DFT results

compound  symmetry  method  remark  energy of mixing ΔE_mix (reference states: SnSi3 and CSi3, both in space group P-4m2) [meV atom⁻¹]
SnCSi6  P-42m  PBE  doubtful: it includes the strain energy of another functional's geometry  124.5